BiRu₂O₇ [I2₁2₁2₁] / DFT-r2SCAN / net magnetic moment μ 0.0 μB/atom